Computed values

Sb$_{3}$O$_{4}$F [P2$_{1}$/c, No. 14] was studied in r2SCAN meta-GGA, where its upper limit of the phonon spectrum equals 749 cm^-1, its maximum longitudinal phonon frequency at the Gamma point equals 748 cm^-1, its arithmetic mean of the phonon frequencies equals 298 cm^-1, its Debye temperature from the first moment of the phonon density of states equals 571 K, its largest phonon DOS gap equals 25 cm^-1 and its energy of zero-point lattice vibrations equals 55.3 meV per atom. BiCu$_{2}$O$_{6}$As [Pnma, No. 62] was studied in r2SCAN meta-GGA, where its upper limit of the phonon spectrum equals 896 cm^-1, its maximum longitudinal phonon frequency at the Gamma point equals 896 cm^-1, its arithmetic mean of the phonon frequencies equals 349 cm^-1, its Debye temperature from the first moment of the phonon density of states equals 669 K, its largest phonon DOS gap equals 90 cm^-1 and its energy of zero-point lattice vibrations equals 64.9 meV per atom.